compound  case  theory  ⟨Zn–C⟩ [Å]  ⟨Zn–O⟩ [Å]  intermolecular d_min(H···H) [Å]  min. intermol. C-H dist. [Å]  intermolecular d_min(C···C) [Å]  min. intermol. Zn-C dist. [Å]
solid Zn4(C5H9O)4(Et)4 (C5H9O has SMILES [O-]C1CCCC1)  molecular crystal, space group P21, 2 formula units per primitive cell  rev-vdW-DF2  1.965  2.093  2.10  2.78  3.60  4.08